r²SCAN run on hexagonal ScNbNi6 (P-6m2) finished: enthalpy of formation = -0.35 eV/atom
r²SCAN run on monoclinic LiGeSiN3 (Cc) finished: enthalpy of formation = -0.87 eV/atom